Task: estimate the r²SCAN result for the neutral point defect Si_Ge in orthorhombic NiCoGeSi (space group #31) (relative to the pure elements, supercell of 32 atoms) (remark: doubtful: it includes the strain energy of another functional's geometry).
Answer: formation energy E_f -0.57 eV